Computed values

Q: What does rev-vdW-DF2 give for B in place of one Si atom 4.5 Å below the Si-terminated hexagonal MoSi2(10-11) surface?
A: The height of B above the clean surface's top atoms is -4.53 Å, the displacement of B from the lattice site is 0.04 Å, the distance from B to the nearest Si is 2.42 Å, the distance from B to the nearest Mo is 2.54 Å, the Bader charge of B is -0.54 e and the largest displacement of a host atom is 0.18 Å.

Q: What does rev-vdW-DF2 give for B substituting for one Si atom at a depth of 2.6 Å in Si-terminated RhSi(011) (MnP structure) (lattice parameters b < a < c)?
A: The height of B above the clean surface's top atoms is -2.63 Å, the displacement of B from the lattice site is 0.19 Å, the distance from B to the nearest Rh is 2.16 Å, the Bader charge of B is 0.12 e and the largest displacement of a host atom is 0.39 Å.

Task: estimate the rev-vdW-DF2 result for B in place of one Zr atom 4.6 Å below the Si-terminated ZrSi2(021) surface (axes c < a < b, B relaxes off the site) (remark: a host atom moved far off its site; metastable, as the impurity lies lower away from the site).
Answer: height of B above the clean surface's top atoms -4.07 Å, displacement of B from the lattice site 1.16 Å, distance from B to the nearest Si 1.98 Å, Bader charge of B -1.52 e and largest displacement of a host atom 1.28 Å